DFT results

Q: What does DD-PBE0 give for N_O in amorphous In-Ga-Zn-O (In:Ga:Zn = 10:1:1) (averaged over sites, Fermi level at E_C, chemical potentials from ½N₂ and ½O₂) (remark: a learned potential made the glass; not checked against measurements, and a related check on crystals missed; a single hole may be bound too weakly)?
A: The formation energy in charge state 0 is 4.65 eV.

Q: What does PBEsol give for N substituting for O in a Mo(110)/monoclinic HfO₂(010)/Mo(110) stack (1.4 angstrom from the electrode's outer atomic plane at interface no. 1, bonding partners 2 Hf and 2 Mo, 9.4×10¹³ per square centimetre) (remark: one site in one model; not checked against measurements)?
A: The defect formation energy, E_F set by the metal electrode, μ from the total energies of the N₂ and O₂ molecules is 1.89 eV.

Task: estimate the PBEsol result for interstitial N (Nᵢ) diffusion in monoclinic ZnGaInO₄ (No. 10) (with its cations ordered, path: the lowest for long-range travel along one line, charge -1) (remark: not checked against measurements).
Answer: migration barrier 1.20 eV

Q: What does PBEsol on r²SCAN geometries give for N on O's site (1.7 Å into the monoclinic HfO2(010) from the electrode's outer plane; nearest its centre are N at 0.0 Å, W at 2.0 Å and W at 2.1 Å) in a stack of W(110)/m-HfO₂(010)/W(110) stack with 5.6 extra O atoms per nm² (remark: atoms' shifts narrowly missed their lab check; one small model of the interface)?
A: The defect-induced chemical shift of the oxygen 1s binding energy (initial state, one atom, 2nd highest value among 3 environments at 2.9 Å from the defect centre) is -0.01 eV, the initial-state O 1s BE shift due to the defect for the atom with the highest of 3 distinct values 2.9 Å from its center is 0.06 eV, the defect-induced initial-state W 4f core-level shift for one atom 3.1 Å from the defect center is 0.08 eV, the defect-induced initial-state W 4f core-level shift for one atom 3.3 Å from the defect center is 0.02 eV, the defect-induced initial-state O 1s core-level shift for one atom 3.5 Å from the defect center is -0.08 eV and the defect-induced initial-state W 4f core-level shift for one atom 3.7 Å from the defect center is -0.02 eV.

Q: What does ωB97M-V/SMD//B3LYP-D4 with 12 explicit outer waters and a learned potential's vibrations give for the aqueous conversion of [Ti(C5H7O2)(OH)(H2O)3]²⁺ (octahedral, singlet, ligand bound by 2 carbonyl O) to [TiO(C5H8O2)(H2O)3]²⁺ (octahedral, singlet, ligand bound by 2 carbonyl O, protonated at C) (balanced by liquid water; ligand, in any protonation state: acetylacetonate) (remark: not checked against measurements; unsure by about 10 kJ/mol)?
A: The ΔG⦵ at 25 °C is 25.0 kJ mol⁻¹.

Task: estimate the PBE0-D3(BJ)//ωB97X-D3(BJ) result for Si₂F₆ → SiF₃SiF₂ + F (gas phase) (parent molecule: hexafluorodisilane) (remark: not checked against measurements).
Answer: bond dissociation energy D_0 6.56 eV

Q: What does r²SCAN+rVV10 give for the reaction Zn* + CF3COOH(g) → Zn(CF3COO)* + H* (on O) at a top Zn atom (originally bonded to 3 O) on bare wz-ZnO(101̄0) (surface unit cell of 1.34 nm²) (remark: not checked against measurements)?
A: The reaction energy for uptake of the ligand is -2.52 eV.

Task: estimate the PBEsol result for a Si-site vacancy neighboring a B substitutional on Si in fluorite-type CoSi₂ (in the lowest-energy configuration along its migration path) (remark: a rival form or path lies close; not checked against measurements).
Answer: lowest principal value of the force dipole tensor (positive when it dilates the crystal) -24.6 eV, intermediate eigenvalue of the elastic dipole tensor (positive for lattice expansion) -16.2 eV and maximum eigenvalue of the elastic dipole tensor P_ij (positive = expansive) -6.9 eV

Q: What does transition-state theory on PBE0-D3(BJ) give for the gas-phase reaction AlEt2Cl + HF → AlEtFCl + C2H6 (remark: not checked against measurements; the reactants first form a complex; the barrier from the reactants' complex may be much higher)?
A: The decadic logarithm of the rate per molecule (s⁻¹) at T = 200 °C with 100 Pa of the co-reactant is 5.4, the decadic logarithm of the rate per molecule (s⁻¹) at T = 300 °C with 100 Pa of the co-reactant is 4.9 and the decadic logarithm of the rate per molecule (s⁻¹) at T = 400 °C with 100 Pa of the co-reactant is 4.6.

Task: estimate the r²SCAN result for a H interstitial defect neighboring a Na substitutional on Zn in zinc-blende ZnS (charge 0, C3v symmetry, atom: the defect's Na, with 6 S, 1 H and 3 Zn as neighbours).
Answer: on-site force constant along the stiffest axis (all other atoms fixed) 6.56 eV/Å², on-site force constant along the intermediate principal axis (all other atoms fixed) 6.53 eV/Å² and self-force constant along the softest principal axis with the rest of the lattice frozen 2.24 eV/Å²

Q: What does HSE06 give for orthorhombic Al₃Pd₅ (No. 55) (r²SCAN meta-GGA geometry, axes labelled b, a, c from longest to shortest)?
A: The a-axis ρ₀λ figure of merit in the constant-mean-free-path approximation is 19.5 ×10⁻¹⁶ Ω m², the product of bulk resistivity and electron mean free path for current along b, with constant mean free path is 18.5 ×10⁻¹⁶ Ω m², the product of bulk resistivity and electron mean free path for current along c, with constant mean free path is 15.6 ×10⁻¹⁶ Ω m² and the ρλ product (constant mean free path, from the direction-averaged conductivity) is 17.7 ×10⁻¹⁶ Ω m².

Q: What does r²SCAN give for a Ga atom (neighbours O at 1.85, 1.88 and 1.93 Å; H at 1.64 Å; nearest metal Ga at 3.06 Å; 1.64 Å from the defect) at an O vacancy holding one H (charge +1; as H on metal; the missing O was bonded to 2 Ga and 1 Zn; nearest metals Ga at 1.9 Å, Ga at 2.0 Å, Ga at 3.2 Å, Ga at 3.3 Å and Zn at 3.5 Å) in Ga-Zn-O in the amorphous phase (Ga:Zn at. ratio 5:1) (remark: not checked against measurements; a learned potential made the glass; without the cell's charged background, about 0.2 eV higher per unit of positive charge; with the core hole its sign may differ)?
A: The initial-state Ga 1s core-level shift (CLS) from the mean Ga binding energy in the defect-free film is 0.28 eV and the Ga 1s BE shift (initial state only, same atom, defective minus pristine) is 0.31 eV.

Task: estimate the optB88-vdW//rev-vdW-DF2 result for I ligand detachment on Al-terminated Al₃Ti(110) (Al(CH₃CH(CH₂)CH₃)I → Al(CH₃CH(CH₂)CH₃) + I, all species adsorbed) (remark: this method puts whole depositions too far uphill).
Answer: ΔE_rxn (species adsorbed separately) 0.14 eV

Task: estimate the r²SCAN ΔSCF on HSE06+D3(BJ) geometries result for a Si atom (bonded to 4 O at 1.60 to 1.64 Å; 7.6 Å into the amorphous SiO2 from the interface) in a stack of non-crystalline SiO₂ on top of a single MoS₂ monolayer (remark: atoms' shifts narrowly missed their lab check; one small model of the interface; the frozen core made Si's shifts 12% too large in test molecules).
Answer: Si 2p core-level shift with respect to the mean binding energy in the a-SiO₂ interior 0.04 eV

Q: What does ωB97M-V/SMD//B3LYP-D4 give for the fifth transition state in the aqueous cleavage of the Si-N bond of Si(NH2)3-NHBH2 (a cluster model of SiBN) by HF with H3O⁺ (3 further explicit waters, etchant at 1 mol/L, its parts already together, associative path; at this point: Si-N breaks and 2 H transfers)?
A: The Si–N(leaving group) Wiberg bond index is 0.17, the net atomic charge of the silicon centre from intrinsic atomic orbitals is 1.84 e and the net atomic charge of the leaving N from IAO population analysis is -0.81 e.

Q: What does rev-vdW-DF2 give for H2S adsorbed on bare Co(0001) (coverage 1.19 per nm², intact) (remark: at best metastable, as a reacted form is lower in r2SCAN+rVV10)?
A: The shortest S-Co bond length between adsorbate and surface is 2.21 Å.

Q: What does r²SCAN ΔSCF on HSE06 geometries give for a Zn atom (bonded to 4 O at 1.91 to 2.12 Å; 4.7 Å into the amorphous InGa3Zn2O8 from the interface) in a stack of amorphous Al2O3 on amorphous InGa3Zn2O8 (remark: atoms' shifts narrowly missed their lab check; one small model of the interface)?
A: The Zn 2p core-level shift with respect to the mean binding energy in the a-InGa₃Zn₂O₈ interior is -0.35 eV.

Task: estimate the HSE06 result for a B substitutional on C in 4H-SiC (4H polytype, charge +1, spin 1, on the quasi-cubic site of C, about Cs symmetry, nucleus: Si with 3 C at 1.88 to 1.89 Å and 1 B at 1.93 Å, 1.93 Å from the atom with the most spin) (remark: the ground state is unsure; the isotropic part lacks core polarization).
Answer: A_iso(²⁹Si) 18.2 MHz and silicon-29 dipolar hyperfine coupling constant (A∥ − A_iso)/2 0.37 MHz

Task: estimate the ωB97M(2)//PBE0-D3(BJ) result for the gas-phase reaction Al(CH3CH(CH2)CH3)2(N(CH3)2) → Al(CH3CH(CH2)CH3)2 + N(CH3)2 (remark: not checked against measurements).
Answer: ΔH_rxn at 298 K 404.6 kJ mol⁻¹

Q: What does RPBE on rescaled r²SCAN geometries give for a free-standing 0.47 nm diameter [100] nanowire of TiSi2 (Fddd) (with a the shortest axis and c the longest, 6 atoms per repeat, as Ti2Si4, 300 K, current along the wire) (remark: not checked against measurements; partly reconstructed from the ideal cut; another spin state competes; very sensitive to the Fermi level)?
A: The ballistic conductance at E − E_F = -0.2 eV is 0.564 G₀, the ballistic conductance at E − E_F = -0.1 eV is 0.858 G₀, the ballistic conductance at E − E_F = +0.1 eV is 1.18 G₀ and the ballistic conductance at E − E_F = +0.2 eV is 0.918 G₀.

Task: estimate the RPBE result for a single Mo adatom on Mo(110) with 25% of the surface-layer atoms replaced by Sn (remark: the same calculation in r2SCAN+rVV10 missed its lab check on metal adatoms; the added element's arrangement is assumed).
Answer: atomic adsorption energy with respect to the isolated atom (negative means binding) -3.978 eV

Task: estimate the rev-vdW-DF2//r²SCAN+rVV10 result for the reaction Si2Cl6 → SiCl3* + SiCl3* (dissociative adsorption; SiCl3 = trichlorosilyl) on bare β-Si3N4(0001) (1.50 nm² cell) (remark: r2SCAN+rVV10 missed its lab check on barriers).
Answer: energy barrier relative to the adsorbed reactants 1.60 eV and TS energy relative to isolated reactants -1.78 eV

Q: What does ωB97X-D3(BJ) give for the transition state of the gas-phase reaction Hf(CH3O)(MeCp)2(CH3) + C6H5OH → Hf(OC6H5)(CH3O)(MeCp)(CH3) + MeCpH (singlet path; second reactant: a molecular model of a phenolic hydroxyl; surface modeled: an oxidised carbon mask, or a resist; MeCpH: 1-methylcyclopentadiene)?
A: The absolute value of the imaginary frequency is 1222 cm^-1 and the net Hirshfeld charge on the first reactant moiety is -0.02 e.

Task: estimate the LAK on r²SCAN geometries result for an O atom (bonded to 2 Ga and 2 Zn; to 2 Ga and 1 Zn without the defect; 2.48 Å from the defect) at interstitial H (charge -1; as H on metal; nearest metals Ga at 1.7 Å, Zn at 1.8 Å, Ga at 2.2 Å, Ga at 2.6 Å and In at 3.5 Å) in amorphous In-Ga-Zn oxide (In:Ga:Zn = 1:3:6) (remark: such values missed their lab check; a learned potential made the glass; usually not the lowest form at this charge).
Answer: ¹⁷O QCC (C_Q) 2.54 MHz

Task: estimate the PBEsol ΔSCF on r²SCAN geometries result for the O self-interstitial neighboring a H interstitial defect in baddeleyite (ZrO₂) (charge -1, atom: Zr with 8 O at 2.07 to 2.34 Å, 2.2 Å from the defect) (remark: such values missed their lab check, which had only other elements).
Answer: Zr 3d core-level binding energy shift from the defect-free crystal -0.29 eV

Q: What does rev-vdW-DF2 give for the reaction C2* → 2 C* on Ir(111) (remark: this method missed its lab check)?
A: The activation energy from the adsorbed reactant is 0.96 eV.

Q: What does HSE06 on r²SCAN geometries give for an In atom (bonded to 6 O; 2.78 Å from the defect) at an O vacancy holding one H (charge +1; as H on metal; the missing O was bonded to 3 In and 1 Ga; nearest metals Ga at 1.8 Å, In at 2.3 Å, In at 2.4 Å, In at 2.8 Å and In at 3.7 Å) in In-Ga-O in the amorphous phase (In:Ga at. ratio 3:1) (remark: such values missed their lab check, which had only other elements; a learned potential made the glass)?
A: The ¹¹⁵In quadrupolar coupling constant C_Q is -368 MHz.

Q: What does r²SCAN give for P21/c ZrO₂ with 3.12% of the cations replaced by Mg, charge-balanced by O vacancies at 1.56% site concentration (epitaxially strained to the (001) plane of the polar phase at +3% biaxial strain, in its own lowest-energy orientation, single Zr₃₁MgO₆₃ SQS) (remark: not checked against measurements)?
A: The ΔE vs. polar Pca21 film is -106.3 meV per formula unit.

Q: What does RPBE//r²SCAN+rVV10 give for the etch step (*Ge)(*GeH)(*Si)SiH + H2O(g) → (*Ge)(*GeH)SiH(OH) + *SiH (H2O breaking the Si-Si back bond) on Si0.5Ge0.5(100)-(2×1), with one H on each dimer atom (at the Si that starts bonded to H at 1.49, Si at 2.36, Ge at 2.40 and Ge at 2.45 Å, whose 2.36 Å bond breaks, 1.22 nm² cell) (remark: r2SCAN+rVV10 missed its lab check on barriers; one random arrangement of the alloy)?
A: The activation barrier relative to the adsorbed reactants is 1.54 eV, the TS energy relative to isolated reactants is 1.66 eV, the E_a,rev is 1.42 eV and the overall activation energy (maximum energy increase from any state to any subsequent state) is 1.66 eV.

Task: estimate the HSE06 ΔSCF on HSE06+D3(BJ) geometries result for an O atom (bonded to 3 Al at 1.76 to 1.87 Å; 1.2 Å into the amorphous Al2O3 from the interface) in a stack of non-crystalline Al₂O₃ on top of a single WSe₂ monolayer (remark: atoms' shifts narrowly missed their lab check; one small model of the interface).
Answer: O 1s core-level shift with respect to the mean binding energy in the a-Al₂O₃ interior 0.09 eV

Q: What does r²SCAN+rVV10 give for NH₂ on bare θ-phase TaN(0001) terminating in Ta (molecularly adsorbed at 1.12 per nm²) (remark: the program warned about an electronic state; the surface is metastable, as it has a lower form; at best metastable, as a reacted form is lower in r2SCAN+rVV10)?
A: The net Bader charge of the adsorbate is -0.66 e, the Δφ upon adsorption is -0.55 eV and the absolute value of the Hirshfeld magnetic moment on the adsorbate is 0.00 Bohr magnetons.

Q: What does rev-vdW-DF2 give for substitutional Cl on one Si site 2.7 Å below the Si-terminated IrSi(011) surface (indexed with b < a < c) (remark: this method missed its lab check on pure metals; a whole plane shifted sideways, so it may depend on the slab's size; reference state: a whole plane shifted sideways, so it may depend on the slab's size)?
A: The solute segregation energy (zero at the corresponding site 4.5 Å deep, negative where this site is more stable) is 0.53 eV.